Computed values

* CsRb2I3 (#164): PBEsol direction-averaged hole mass mh (harmonic mean) 0.839 m0, GH 7.57 GPa, polycrystalline Young's modulus (Hill) 19.09 GPa, maximum phonon frequency at Γ (simulation cell) 68.61 cm-1, enthalpy of mixing ΔH_mix from the Pm-3m end members CsI and RbI 4.124 meV/atom, Poisson's ratio from the Hill-averaged bulk and shear moduli 0.262
* antifluorite Li2Se (#225), -1.6% strain applied along the [001] axis: PBE direction-averaged hole mass mh (harmonic mean) 0.573 m0, energy relative to the unstrained structure 0.884 meV/atom, uniaxial normal stress (compression negative) -0.952 GPa
* AlBN2 (#115), -1% equibiaxial strain in (110): PBE direction-averaged hole mass mh (harmonic mean) 0.716 m0
* cubic SrCl2: PBE+D3(BJ) direction-averaged hole mass mh (harmonic mean) 1.061 m0